Relaxed structures from a DFT study of a Si vacancy near the interface of Si2N2O on Si(001)

They can include metastable forms and reference structures, such as a clean host or a free molecule. Learned potentials proposed many of the starting structures, and made any amorphous part.

A periodic cell (H16N100O50Si321, charge -1, net moment 1 μB), relaxed in HSE06:
487
Lattice="11.5491 11.5491 0 -11.5491 11.5491 0 -0.0578 0.2343 28.0609" pbc="T T T"
O -4.209 7.484 0.095
O 7.342 7.488 0.095
N -0.221 0.226 0.165
N -0.22 11.774 0.17
N -8.042 14.874 0.371
N 3.508 14.871 0.372
Si -2.042 3.908 0.731
Si -5.007 11.499 0.68
Si 6.545 11.497 0.676
Si -2.043 15.46 0.734
Si -5.669 7.632 0.862
Si 5.883 7.632 0.863
Si 1.363 7.76 0.913
Si -10.167 11.879 0.893
Si 1.383 11.877 0.896
Si -6.448 15.241 0.945
Si 5.103 15.239 0.944
Si 1.362 19.308 0.911
Si -1.073 7.803 1.015
Si -1.844 11.65 0.985
Si 9.706 11.649 0.98
Si -1.073 19.352 1.015
Si 2.082 4.016 1.146
Si 2.084 15.564 1.146
Si -9.652 9.803 2.04
Si 1.897 9.803 2.043
Si -1.923 5.863 2.096
Si -5.589 9.648 2.096
Si 5.963 9.649 2.095
Si -5.731 13.357 2.128
Si 5.819 13.355 2.127
Si -1.924 17.414 2.099
Si 5.588 5.712 2.196
Si 5.587 17.259 2.194
Si -2.015 2.058 2.257
Si -1.79 9.679 2.259
Si -2.015 13.609 2.259
Si -1.789 21.229 2.257
Si 1.676 2.08 2.415
Si 1.925 5.976 2.37
Si 1.678 13.629 2.416
Si 1.924 17.524 2.369
Si -7.65 9.757 3.379
Si 3.901 9.759 3.379
Si -3.905 5.811 3.454
Si -7.741 13.462 3.493
Si 3.809 13.461 3.494
Si -3.905 17.362 3.456
Si -0.069 5.77 3.604
Si -3.764 9.617 3.569
Si 7.786 9.619 3.569
Si 0.095 9.746 3.62
Si -3.915 13.539 3.601
Si 7.634 13.538 3.601
Si -0.07 17.321 3.605
Si 0.096 21.296 3.618
Si -0.183 2.039 3.748
Si 3.828 5.931 3.697
Si -0.182 13.589 3.749
Si 3.827 17.476 3.695
Si -3.872 3.936 4.905
Si -3.864 7.703 4.913
Si -0.01 7.762 4.915
Si -7.682 7.895 4.917
Si 3.869 7.9 4.918
Si -7.719 11.589 4.89
Si -3.847 11.578 4.913
Si 3.832 11.591 4.892
Si 7.704 11.579 4.915
Si -7.712 15.429 4.871
Si 3.837 15.428 4.873
Si -3.873 15.487 4.905
Si -3.863 19.255 4.915
Si -0.012 19.313 4.916
Si -0.032 0.072 5.017
Si -0.031 11.622 5.017
Si -0.066 3.943 5.054
Si -0.066 15.493 5.055
Si -2 3.933 6.343
Si 1.934 3.891 6.274
Si -1.939 7.745 6.291
Si -5.777 7.798 6.298
Si 1.926 7.785 6.272
Si 5.773 7.804 6.3
Si -9.62 11.617 6.299
Si -5.788 11.607 6.256
Si -1.966 11.592 6.335
Si 1.929 11.618 6.301
Si 5.762 11.609 6.26
Si 9.583 11.592 6.339
Si 1.934 15.44 6.276
Si -5.802 15.484 6.251
Si -2 15.486 6.341
Si 5.748 15.483 6.254
Si -1.94 19.3 6.296
Si 1.925 19.331 6.272
Si 1.943 5.827 7.61
Si 5.74 5.844 7.635
Si -5.785 13.556 7.609
Si 5.767 13.556 7.614
Si 1.942 17.373 7.615
Si 5.741 17.388 7.641
Si -1.957 5.84 7.69
Si -5.782 9.717 7.661
Si -1.965 9.668 7.677
Si 1.902 9.696 7.66
Si 5.768 9.723 7.669
Si 9.582 9.673 7.689
Si -9.619 13.542 7.653
Si -1.964 13.542 7.666
Si 1.927 13.543 7.657
Si 9.59 13.541 7.671
Si -1.956 17.394 7.689
Si 1.901 21.241 7.655
Si -0.009 1.997 8.999
Si -3.892 5.829 9.03
Si 0.016 5.797 8.98
Si 3.828 5.815 9.008
Si -7.716 9.711 9.011
Si -3.88 9.712 9.042
Si -0.018 9.69 9.021
Si 3.834 9.713 9.022
Si -0.016 13.548 8.998
Si -7.696 13.568 8.994
Si -3.887 13.552 9.011
Si 3.853 13.57 8.996
Si 7.665 13.552 9.018
Si 0.013 17.348 8.985
Si -3.893 17.382 9.023
Si 3.827 17.366 9.016
Si -0.014 21.24 9.023
Si 7.665 9.719 9.06
Si 0.008 7.72 10.318
Si 3.829 7.751 10.329
Si 0.011 19.271 10.324
Si 3.83 19.304 10.33
Si 0.017 3.897 10.398
Si -3.899 7.762 10.358
Si 7.646 7.76 10.361
Si -11.541 11.641 10.369
Si -0.018 11.642 10.366
Si -7.701 11.662 10.356
Si -3.885 11.653 10.39
Si 3.844 11.673 10.368
Si 7.675 11.666 10.415
Si -0.008 15.446 10.401
Si 7.676 15.447 10.418
Si -7.722 15.458 10.409
Si -3.894 15.452 10.406
Si 3.822 15.452 10.418
Si -1.93 7.725 11.636
Si -1.932 19.275 11.636
Si -5.825 7.73 11.706
Si 5.72 7.71 11.71
Si 1.92 7.753 11.689
Si -1.942 11.656 11.722
Si 1.915 11.711 11.719
Si 9.637 11.659 11.729
Si -9.61 11.753 11.73
Si 1.924 19.318 11.695
Si -1.914 3.885 11.762
Si 1.915 3.861 11.818
Si -5.807 11.695 11.752
Si 5.737 11.671 11.774
Si -5.814 15.376 11.788
Si -1.946 15.435 11.758
Si 1.896 15.449 11.813
Si 5.742 15.428 11.79
Si -1.926 9.656 12.943
Si 1.908 9.739 12.948
Si -9.63 9.764 12.94
Si -1.912 21.205 12.945
Si -5.849 9.691 12.968
Si 5.698 9.667 12.986
Si -1.962 5.853 13.056
Si 1.917 5.855 13.094
Si -5.811 17.33 13.095
Si -1.979 17.402 13.055
Si 1.924 17.425 13.111
Si 5.748 17.366 13.109
Si -1.83 1.982 13.188
Si -6.009 13.521 13.25
Si -1.936 13.528 13.182
Si 1.884 13.545 13.257
Si -9.448 13.55 13.295
Si 5.738 13.556 13.252
Si -3.885 9.542 14.199
Si 7.676 9.541 14.198
Si -7.766 9.717 14.329
Si 3.772 9.695 14.336
Si 0 9.83 14.271
Si 0.016 21.381 14.272
Si -0.045 5.988 14.39
Si -0.058 17.541 14.382
Si -3.867 5.773 14.455
Si 3.838 5.79 14.488
Si -3.921 13.478 14.464
Si 7.766 13.489 14.516
Si -3.889 17.319 14.454
Si 3.853 17.355 14.507
Si 0.086 2.045 14.665
Si 3.794 13.533 14.7
Si -0.052 13.589 14.678
Si -3.905 11.375 15.577
Si 7.668 11.367 15.585
Si -3.943 7.744 15.718
Si 3.764 7.796 15.713
Si -0.022 8.004 15.659
Si -3.949 19.294 15.718
Si 3.779 19.365 15.711
Si -0.018 19.551 15.656
Si -0.011 15.738 15.841
Si -3.725 3.891 15.892
Si 0.036 4.186 15.852
Si -7.73 11.399 15.938
Si 3.798 11.44 15.903
Si -0.113 11.497 15.935
Si -3.769 15.416 15.865
Si -0.086 23.057 15.929
Si 3.807 15.55 16.074
Si 3.778 4.158 16.191
Si -1.995 8.23 16.903
Si -5.692 10.662 16.901
Si 5.849 10.684 16.883
Si -1.994 19.777 16.896
Si 5.649 8.165 17.042
Si 1.841 7.881 17.09
Si -5.887 8.16 17.053
Si -2.194 11.127 17.148
Si 1.852 19.416 17.078
Si 9.382 11.124 17.151
Si -5.671 15.205 17.224
Si 5.899 15.213 17.219
Si -1.804 4.432 17.298
Si -9.714 11.097 17.261
Si 1.827 11.11 17.256
Si -1.849 15.971 17.285
Si 1.793 16.188 17.316
Si 1.796 4.696 17.365
N 1.902 9.457 17.986
N -2.455 9.599 18.038
N 9.107 9.595 18.037
O -2.266 12.55 18.005
O 9.293 12.55 18.003
N 1.687 17.848 18.022
N 1.89 20.985 17.989
N 1.648 6.347 18.056
H -1.502 3.367 18.276
N -5.471 13.736 18.263
N 6.087 13.736 18.254
H -1.519 14.91 18.258
O -6.226 7.241 18.413
O 5.328 7.254 18.413
Si -1.784 18.134 18.445
O 1.497 3.521 18.502
Si -1.781 6.596 18.461
O 1.493 15.048 18.48
N -9.617 12.206 18.611
N 1.939 12.21 18.606
N -5.242 16.228 18.624
N 6.304 16.228 18.622
Si -5.396 12.037 18.72
Si 6.158 12.039 18.716
N -3.292 7.17 19.084
N -3.287 18.715 19.076
Si 1.73 2.213 19.416
Si 5.501 5.969 19.41
Si 1.73 13.757 19.417
Si 5.501 17.514 19.417
Si -3.254 8.864 19.465
Si 8.305 8.858 19.462
Si -2.705 13.002 19.485
Si 8.85 13.004 19.481
Si -4.913 14.801 19.503
Si 6.639 14.799 19.5
N -6.694 11.216 19.606
N 4.86 11.214 19.599
N -0.531 18.586 19.633
Si 1.096 6.579 19.704
N -0.549 7.054 19.665
Si 1.654 9.466 19.69
Si -8.237 11.892 19.709
Si 3.319 11.895 19.709
Si 1.114 18.098 19.673
Si 1.657 20.996 19.689
H -3.649 6.692 19.904
O -4.737 9.394 19.931
O 6.822 9.396 19.926
N -4.057 12.028 19.878
N 7.496 12.028 19.871
H -3.648 18.235 19.893
N 4.105 5.134 19.992
O 0.079 9.664 20.037
N -8.182 13.599 19.971
N 3.37 13.602 19.966
N -3.31 14.559 19.964
N 8.241 14.56 19.961
N 4.109 16.676 19.997
O 0.084 21.195 20.047
N 2.106 19.449 20.34
N 2.098 7.924 20.353
O -1.431 12.718 20.446
O 10.12 12.721 20.445
N -9.019 10.619 20.611
N 2.527 10.634 20.613
Si -0.714 8.416 20.723
Si -6.039 10.019 20.748
Si 5.518 10.018 20.743
Si -7.435 14.966 20.656
Si 4.118 14.962 20.659
Si -0.704 19.936 20.714
N 1.336 5.325 20.791
O -5.289 6.473 20.825
O -5.845 14.669 20.843
O 5.708 14.661 20.839
N 1.342 16.857 20.78
O -5.288 18.024 20.82
N 0.804 2.497 20.936
N -2.33 8.814 20.935
N 0.806 14.038 20.934
N -2.32 20.342 20.931
Si 2.997 5.479 21.236
Si 2.997 17.021 21.238
N -6.823 8.595 21.435
N 4.731 8.598 21.43
Si -0.705 2.071 21.587
Si -4.061 11.89 21.592
Si 7.494 11.886 21.586
Si -0.706 13.616 21.587
Si -3.118 3.258 21.673
Si -3.117 14.81 21.674
O -1.51 3.494 21.784
Si 1.338 3.907 21.785
Si 3.08 8.14 21.805
O -1.507 15.041 21.781
Si 1.341 15.447 21.786
Si 3.076 19.678 21.801
N 3.055 3.886 21.873
N 3.058 15.427 21.877
N -5.527 11.14 21.993
N 6.025 11.142 21.987
H -3.861 4.429 22.118
Si -5.646 7.451 22.1
Si 5.906 7.451 22.096
H -3.854 15.985 22.119
O -0.046 8.201 22.192
O -0.042 19.712 22.184
Si -9.129 10.772 22.284
Si 2.424 10.782 22.287
N -2.847 10.983 22.349
N 8.709 10.977 22.338
N 3.069 6.589 22.509
Si -2.874 9.299 22.479
Si 8.684 9.293 22.471
N -3.512 13.322 22.488
N 8.039 13.316 22.483
N 3.066 18.129 22.51
N -4.384 8.472 22.741
N 7.169 8.473 22.734
O 3.614 11.726 22.743
O -10.469 11.435 22.839
O 1.081 11.434 22.845
O -7.939 11.709 22.754
N -8.975 9.248 22.985
N 2.589 9.26 22.991
N -0.797 1.422 23.207
Si -6.417 11.871 23.23
Si 5.136 11.876 23.225
N -0.799 12.971 23.209
N 0.799 4.264 23.438
Si -2.415 12.272 23.408
Si 9.139 12.266 23.401
N -6.387 13.581 23.392
N 5.165 13.587 23.394
H -5.513 14.086 23.395
H 6.039 14.091 23.411
N 0.799 15.807 23.435
N -6.167 6.389 23.468
N 5.383 6.392 23.466
H -4.765 8.799 23.628
H 6.784 8.815 23.613
Si -0.462 19.614 23.745
Si -0.464 8.078 23.751
Si 0.812 1.093 23.885
O -3.604 6.052 23.871
N -1.827 9.131 23.917
Si 0.809 12.642 23.889
O -3.604 17.601 23.872
N -1.818 20.676 23.908
Si 3.775 5.98 23.985
N -1.023 6.502 23.955
N -9.355 13.686 23.962
N 2.191 13.685 23.966
Si 3.774 17.525 23.987
N -1.027 18.042 23.958
Si -7.683 14.16 24.302
Si 3.863 14.158 24.303
N 3.491 4.322 24.439
Si -0.236 5.103 24.428
N 3.489 15.869 24.443
Si -0.239 16.643 24.425
Si -5.023 5.98 24.619
Si 2.184 9.355 24.645
Si -5.024 17.531 24.619
Si 2.177 20.896 24.64
Si 1.886 3.691 24.674
Si 1.884 15.241 24.68
Si -2.346 5.942 24.835
N 0.87 8.213 24.846
N -6.135 11.362 24.829
N 5.414 11.362 24.822
Si -2.348 17.485 24.838
N 0.867 19.751 24.844
H -9.808 10.678 24.939
H 1.755 10.689 24.945
N -3.023 11.584 24.912
N 8.53 11.578 24.904
N -1.676 4.359 25.03
N -1.679 15.901 25.032
H -6.347 10.426 25.142
H 5.201 10.424 25.133
Si -2.346 10.048 25.28
Si 9.211 10.043 25.273
O -5.002 16.045 25.263
O 6.548 16.042 25.261
N 3.203 6.798 25.401
O -10.986 12.268 25.446
O 0.557 12.265 25.449
N 3.204 18.344 25.401
O -8.117 9.302 25.743
O 3.438 9.305 25.747
O -5.114 7.14 25.763
O 6.436 7.143 25.763
N 0.685 5.521 25.868
Si 1.509 6.983 25.87
N 0.691 17.057 25.862
Si 1.509 18.523 25.869
N -7.424 13.633 25.97
N 4.126 13.629 25.971
O -3.465 9.202 26.116
O 8.094 9.197 26.11
Si -6.127 12.539 26.072
Si 5.423 12.536 26.068
N -4.681 13.517 26.149
N 6.87 13.513 26.143
O -2.646 6.69 26.246
O -2.647 18.233 26.249
N 1.639 3.242 26.341
O -1.14 10.496 26.283
N -1.754 13.294 26.338
N 9.797 13.293 26.329
N 1.638 14.783 26.345
O -1.133 22.045 26.275
Si -3.29 12.54 26.378
Si 8.262 12.536 26.371
Si -1.783 3.437 26.457
Si -0.574 12.029 26.546
Si 10.978 12.03 26.54
Si -1.785 14.986 26.462
Si -3.853 7.719 26.603
Si -4.667 15.18 26.618
Si 6.884 15.176 26.615
Si -3.851 19.267 26.602
Si 3.539 7.949 26.652
Si 3.536 19.497 26.65
Si -8.606 13.984 27.151
Si 2.944 13.978 27.153
Si 0.804 4.418 27.26
Si 0.805 15.961 27.262
N -3.17 3.882 27.38
N 1.98 7.665 27.392
N -3.172 15.433 27.384
N 1.977 19.209 27.39
O -6.098 11.683 27.467
O 5.454 11.679 27.462
O -5.754 15.773 27.613
O 5.797 15.766 27.611
N -0.754 3.987 27.703
O -6.852 8.018 27.735
O 4.7 8.015 27.736
H -1.537 8.169 27.665
N -0.756 15.54 27.705
H -1.535 19.716 27.663
O -9.145 12.566 27.793
O 2.407 12.56 27.796
N -3.408 11.847 28.012
N 8.144 11.845 28.006

A periodic cell (H16N100O50Si321, charge -2, net moment 2 μB), relaxed in HSE06:
487
Lattice="11.5491 11.5491 0 -11.5491 11.5491 0 -0.0578 0.2343 28.0609" pbc="T T T"
O -4.211 7.488 0.092
O 7.342 7.49 0.095
N -0.221 0.226 0.164
N -0.221 11.774 0.167
N -8.043 14.873 0.37
N 3.508 14.87 0.371
Si -2.041 3.907 0.732
Si -5.008 11.499 0.678
Si 6.544 11.498 0.675
Si -2.042 15.459 0.735
Si -5.67 7.633 0.861
Si 5.882 7.632 0.863
Si 1.363 7.761 0.914
Si -10.167 11.879 0.892
Si 1.382 11.877 0.894
Si -6.449 15.24 0.946
Si 5.103 15.238 0.945
Si 1.362 19.307 0.911
Si -1.073 7.803 1.016
Si -1.845 11.649 0.982
Si 9.705 11.649 0.98
Si -1.074 19.351 1.016
Si 2.082 4.015 1.146
Si 2.083 15.563 1.145
Si -9.653 9.803 2.04
Si 1.896 9.804 2.045
Si -1.922 5.862 2.097
Si -5.589 9.648 2.095
Si 5.962 9.649 2.096
Si -5.731 13.356 2.128
Si 5.819 13.354 2.128
Si -1.924 17.413 2.1
Si 5.587 5.712 2.195
Si 5.588 17.259 2.193
Si -2.015 2.056 2.258
Si -1.79 9.679 2.259
Si -2.015 13.607 2.259
Si -1.79 21.228 2.257
Si 1.676 2.079 2.416
Si 1.925 5.975 2.37
Si 1.677 13.628 2.416
Si 1.923 17.523 2.369
Si -7.651 9.755 3.38
Si 3.9 9.757 3.381
Si -3.904 5.809 3.455
Si -7.741 13.46 3.495
Si 3.809 13.459 3.495
Si -3.906 17.359 3.456
Si -0.068 5.768 3.605
Si -3.764 9.616 3.57
Si 7.786 9.617 3.571
Si 0.094 9.745 3.622
Si -3.915 13.537 3.602
Si 7.634 13.536 3.603
Si -0.07 17.319 3.606
Si 0.095 21.294 3.619
Si -0.183 2.036 3.75
Si 3.828 5.929 3.698
Si -0.182 13.586 3.75
Si 3.828 17.474 3.695
Si -3.872 3.935 4.907
Si -3.862 7.7 4.914
Si -0.01 7.76 4.917
Si -7.681 7.892 4.918
Si 3.868 7.898 4.92
Si -7.719 11.587 4.892
Si -3.847 11.576 4.915
Si 3.831 11.589 4.896
Si 7.703 11.577 4.918
Si -7.712 15.428 4.873
Si 3.837 15.426 4.874
Si -3.873 15.485 4.907
Si -3.865 19.252 4.915
Si -0.013 19.311 4.917
Si -0.033 0.069 5.019
Si -0.032 11.62 5.02
Si -0.066 3.941 5.056
Si -0.067 15.491 5.057
Si -2 3.931 6.345
Si 1.934 3.889 6.277
Si -1.938 7.741 6.294
Si -5.776 7.795 6.299
Si 1.926 7.783 6.276
Si 5.772 7.801 6.303
Si -9.621 11.614 6.302
Si -5.787 11.605 6.259
Si -1.966 11.589 6.339
Si 1.929 11.614 6.305
Si 5.762 11.605 6.264
Si 9.582 11.589 6.343
Si 1.934 15.437 6.278
Si -5.802 15.482 6.255
Si -2.001 15.483 6.344
Si 5.748 15.481 6.256
Si -1.943 19.295 6.295
Si 1.925 19.328 6.272
Si 1.944 5.825 7.615
Si 5.74 5.841 7.639
Si -5.785 13.553 7.613
Si 5.768 13.554 7.617
Si 1.941 17.37 7.618
Si 5.742 17.385 7.643
Si -1.953 5.837 7.695
Si -5.781 9.713 7.661
Si -1.962 9.663 7.681
Si 1.902 9.693 7.666
Si 5.767 9.72 7.673
Si 9.576 9.665 7.689
Si -9.618 13.54 7.657
Si -1.966 13.54 7.67
Si 1.926 13.54 7.66
Si 9.591 13.539 7.674
Si -1.959 17.391 7.692
Si 1.899 21.237 7.655
Si -0.009 1.995 9.004
Si -3.89 5.826 9.034
Si 0.019 5.791 8.989
Si 3.829 5.812 9.014
Si -7.716 9.708 9.01
Si -3.879 9.708 9.043
Si -0.017 9.683 9.029
Si 3.834 9.707 9.028
Si -0.017 13.544 9.002
Si 7.666 13.548 9.021
Si -7.696 13.566 8.998
Si -3.888 13.551 9.017
Si 3.852 13.566 9
Si 0.011 17.344 8.988
Si -3.894 17.377 9.029
Si 3.827 17.363 9.018
Si -0.02 21.232 9.019
Si 7.661 9.71 9.067
Si 0.015 7.713 10.33
Si 3.829 7.746 10.339
Si 0.007 19.267 10.326
Si 3.829 19.302 10.331
Si 0.029 3.891 10.411
Si -3.898 7.759 10.361
Si 7.637 7.751 10.374
Si -11.545 11.63 10.362
Si -3.887 11.648 10.392
Si -0.02 11.638 10.372
Si -7.7 11.656 10.356
Si 3.843 11.67 10.372
Si 7.675 11.662 10.417
Si -0.011 15.442 10.406
Si 3.823 15.449 10.421
Si 7.681 15.443 10.422
Si -7.718 15.455 10.415
Si -3.902 15.45 10.416
Si -1.929 7.721 11.64
Si -1.935 19.27 11.64
Si -5.825 7.731 11.709
Si 1.925 7.736 11.707
Si 5.712 7.69 11.732
Si -9.617 11.75 11.718
Si -1.945 11.656 11.727
Si 1.915 11.706 11.724
Si 9.638 11.657 11.729
Si 1.922 19.316 11.696
Si -1.908 3.882 11.767
Si 1.929 3.857 11.836
Si -5.806 11.704 11.754
Si 5.738 11.665 11.777
Si -5.818 15.37 11.805
Si -1.951 15.432 11.763
Si 1.895 15.446 11.815
Si 5.744 15.426 11.792
Si -1.926 9.654 12.946
Si -9.63 9.765 12.935
Si -1.913 21.203 12.946
Si -5.851 9.695 12.965
Si 1.912 9.732 12.952
Si 5.694 9.661 12.989
Si 1.952 5.845 13.127
Si -1.953 5.85 13.062
Si -5.849 17.314 13.133
Si -1.989 17.399 13.061
Si 1.921 17.423 13.112
Si 5.75 17.366 13.11
Si -1.809 1.978 13.192
Si -1.955 13.527 13.192
Si -9.407 13.528 13.297
Si -6.071 13.514 13.264
Si 1.882 13.542 13.26
Si 5.744 13.553 13.254
Si -3.888 9.545 14.199
Si 7.674 9.538 14.199
Si -7.769 9.726 14.329
Si 3.772 9.684 14.345
Si 0.002 9.821 14.274
Si 0.018 21.383 14.271
Si -0.033 5.976 14.392
Si -0.062 17.54 14.382
Si -3.864 5.773 14.455
Si -3.954 13.488 14.461
Si 7.778 13.489 14.514
Si -3.9 17.307 14.459
Si 3.853 17.357 14.505
Si 3.832 5.706 14.586
Si 0.114 2.053 14.667
Si 3.795 13.531 14.7
Si -0.06 13.587 14.678
Si -3.913 11.382 15.572
Si 7.67 11.367 15.583
Si -3.942 7.746 15.717
Si 3.769 7.772 15.701
Si -0.009 7.994 15.663
Si -3.952 19.288 15.718
Si 3.779 19.37 15.705
Si -0.019 19.552 15.654
Si -0.02 15.737 15.843
Si -3.713 3.891 15.893
Si 0.08 4.187 15.866
Si -7.737 11.425 15.925
Si 3.798 11.438 15.9
Si -0.115 11.493 15.933
Si -3.81 15.414 15.885
Si -0.082 23.062 15.925
Si -7.858 15.387 16.074
Si 3.808 15.551 16.071
Si -1.989 8.23 16.897
Si -5.703 10.674 16.894
Si 5.85 10.681 16.878
Si -1.996 19.776 16.892
Si -5.888 8.169 17.049
Si 5.641 8.163 17.038
Si 1.861 7.872 17.093
Si -2.2 11.127 17.141
Si 9.387 11.124 17.147
Si 1.853 19.421 17.074
Si -5.759 15.234 17.204
Si 5.904 15.213 17.212
Si -1.78 4.429 17.286
Si 1.891 4.68 17.348
Si -9.709 11.106 17.256
Si 1.828 11.107 17.253
Si -1.865 15.967 17.281
Si 1.79 16.19 17.31
N 1.908 9.46 17.987
N -2.455 9.599 18.034
N 9.108 9.595 18.036
O 9.294 12.549 18.003
O -2.266 12.551 17.999
N 1.688 17.85 18.018
N 1.893 20.988 17.987
N 1.676 6.348 18.058
H -1.506 3.37 18.279
N -5.483 13.744 18.258
N 6.087 13.737 18.252
H -1.514 14.916 18.26
O -6.227 7.245 18.41
O 5.327 7.275 18.425
Si -1.788 18.132 18.439
O 1.493 3.542 18.52
Si -1.777 6.593 18.452
O 1.495 15.052 18.479
N -9.617 12.21 18.612
N 1.94 12.213 18.602
N -5.253 16.242 18.618
N 6.303 16.229 18.619
Si 6.159 12.039 18.71
Si -5.405 12.055 18.711
N -3.288 7.167 19.082
N -3.287 18.717 19.078
Si 1.733 2.225 19.408
Si 5.495 5.976 19.405
Si 1.73 13.758 19.412
Si 5.502 17.518 19.41
Si -3.252 8.862 19.458
Si 8.305 8.859 19.459
Si -2.712 13.007 19.474
Si 8.85 13.007 19.478
Si -4.919 14.814 19.48
Si 6.637 14.801 19.497
N -6.696 11.219 19.603
N 4.86 11.217 19.598
N -0.531 18.589 19.628
Si 1.105 6.575 19.69
N -0.543 7.053 19.656
Si 1.657 9.465 19.688
Si -8.238 11.899 19.707
Si 3.318 11.896 19.704
Si 1.114 18.102 19.666
Si 1.658 21 19.685
H -3.639 6.689 19.904
O -4.735 9.391 19.93
O 6.825 9.4 19.93
N -4.06 12.029 19.87
N 7.496 12.031 19.869
H -3.653 18.233 19.89
N 4.102 5.145 20.002
O 0.082 9.665 20.039
N -8.183 13.603 19.977
N 3.369 13.604 19.965
N -3.316 14.564 19.953
N 8.238 14.562 19.962
N 4.108 16.68 19.994
O 0.086 21.198 20.049
N 2.106 19.451 20.337
N 2.099 7.927 20.357
O -1.438 12.725 20.439
O 10.116 12.724 20.448
N -9.018 10.622 20.61
N 2.528 10.638 20.613
Si -0.71 8.412 20.716
Si -6.039 10.023 20.738
Si 5.517 10.02 20.741
Si -7.434 14.974 20.653
Si 4.116 14.966 20.654
Si -0.704 19.937 20.71
N 1.333 5.335 20.8
O -5.29 6.474 20.822
O 6.259 6.481 20.82
O -5.843 14.678 20.835
O 5.705 14.665 20.837
N 1.341 16.862 20.777
N 0.804 2.499 20.939
N -2.327 8.812 20.93
N 0.803 14.042 20.93
N -2.318 20.346 20.93
Si 2.993 5.484 21.241
Si 2.996 17.025 21.233
N -6.822 8.599 21.432
N 4.73 8.604 21.435
Si -0.704 2.076 21.585
Si -4.062 11.892 21.581
Si 7.492 11.888 21.583
Si -0.712 13.622 21.578
Si -3.121 3.259 21.672
Si -3.125 14.813 21.66
O -1.514 3.496 21.788
Si 1.338 3.911 21.781
Si 3.078 8.143 21.806
O -1.514 15.046 21.777
Si 1.34 15.45 21.78
Si 3.076 19.681 21.796
N 3.055 3.889 21.875
N 3.057 15.431 21.873
N -5.527 11.14 21.989
N 6.024 11.144 21.986
H -3.865 4.429 22.118
Si -5.646 7.455 22.094
Si 5.905 7.454 22.094
H -3.859 15.986 22.113
O -0.046 8.198 22.189
O -0.044 19.71 22.182
Si -9.129 10.773 22.281
Si 2.424 10.785 22.285
N -2.849 10.985 22.343
N 8.706 10.979 22.338
N 3.066 6.594 22.516
Si -2.872 9.301 22.471
Si 8.683 9.294 22.467
N -3.516 13.324 22.48
N 8.036 13.317 22.484
N 3.066 18.132 22.507
N -4.382 8.472 22.738
N 7.17 8.474 22.735
O -10.469 11.434 22.84
O 1.079 11.436 22.846
O -7.939 11.704 22.765
O 3.612 11.727 22.75
N -8.977 9.248 22.982
N 2.587 9.264 22.992
N -0.799 1.424 23.207
Si -6.414 11.87 23.227
Si 5.136 11.877 23.224
N -0.802 12.976 23.203
N 0.8 4.266 23.441
Si -2.418 12.275 23.399
Si 9.138 12.268 23.398
N -6.384 13.58 23.393
N 5.166 13.587 23.395
H -5.516 14.092 23.367
H 6.038 14.095 23.399
N 0.799 15.811 23.433
N -6.167 6.392 23.465
N 5.382 6.395 23.468
H -4.765 8.807 23.62
H 6.785 8.817 23.614
Si -0.463 8.079 23.747
Si -0.463 19.615 23.741
Si 0.811 1.095 23.882
O -3.604 6.053 23.871
N -1.826 9.133 23.912
Si 0.805 12.647 23.883
O -3.605 17.602 23.873
N -1.818 20.678 23.906
Si 3.774 5.982 23.986
N -1.023 6.503 23.957
N -9.354 13.685 23.962
N 2.19 13.688 23.964
Si 3.775 17.527 23.982
N -1.028 18.044 23.959
Si -7.682 14.161 24.298
Si 3.862 14.159 24.3
N 3.493 4.323 24.441
Si -0.235 5.105 24.43
N 3.489 15.871 24.441
Si -0.24 16.644 24.424
Si -5.024 5.983 24.616
Si 2.182 9.359 24.643
Si -5.025 17.533 24.619
Si 2.176 20.896 24.636
Si 1.888 3.689 24.671
Si 1.884 15.243 24.676
Si -2.346 5.944 24.835
N 0.869 8.215 24.845
N -6.13 11.362 24.827
N 5.415 11.363 24.822
Si -2.349 17.486 24.838
N 0.866 19.75 24.842
H -9.812 10.677 24.94
H 1.752 10.691 24.95
N -3.022 11.587 24.907
N 8.53 11.579 24.904
N -1.676 4.361 25.032
N -1.679 15.902 25.033
H -6.349 10.426 25.14
H 5.198 10.426 25.132
Si 9.211 10.045 25.271
Si -2.346 10.05 25.274
O -5.001 16.048 25.265
O 6.548 16.046 25.262
N 3.202 6.797 25.405
O -10.987 12.27 25.445
O 0.554 12.27 25.444
N 3.203 18.344 25.399
O -8.118 9.303 25.741
O 3.438 9.306 25.746
O -5.115 7.144 25.761
O 6.436 7.145 25.764
N 0.679 5.527 25.875
Si 1.508 6.986 25.871
N 0.69 17.058 25.862
Si 1.509 18.524 25.866
N -7.424 13.632 25.968
N 4.125 13.63 25.969
O -3.464 9.204 26.111
O 8.096 9.198 26.11
Si -6.126 12.54 26.068
Si 5.424 12.538 26.066
N -4.681 13.518 26.149
N 6.87 13.516 26.142
O -2.648 6.692 26.246
N 1.639 3.245 26.339
O -1.14 10.498 26.279
N -1.755 13.295 26.339
N 9.796 13.294 26.33
N 1.638 14.785 26.343
O -2.647 18.233 26.25
O -1.133 22.046 26.274
Si -3.29 12.54 26.375
Si 8.261 12.537 26.369
Si -1.783 3.439 26.458
Si -0.575 12.031 26.542
Si 10.977 12.031 26.539
Si -1.786 14.987 26.462
Si -3.854 7.723 26.6
Si -4.667 15.181 26.618
Si 6.884 15.178 26.614
Si -3.85 19.269 26.603
Si 3.535 19.497 26.647
Si 3.538 7.951 26.651
Si -8.606 13.985 27.148
Si 2.944 13.979 27.151
Si 0.804 4.42 27.26
Si 0.805 15.962 27.261
N -3.17 3.883 27.381
N 1.978 7.671 27.393
N -3.172 15.434 27.385
N 1.976 19.21 27.389
O -6.098 11.684 27.464
O 5.454 11.682 27.461
O -5.754 15.771 27.614
O 5.796 15.764 27.611
N -0.754 3.985 27.704
O -6.853 8.018 27.733
O 4.699 8.017 27.736
H -1.536 8.169 27.665
N -0.756 15.541 27.705
H -1.536 19.716 27.665
O -9.146 12.567 27.791
O 2.406 12.561 27.794
N -3.408 11.846 28.009
N 8.143 11.846 28.005
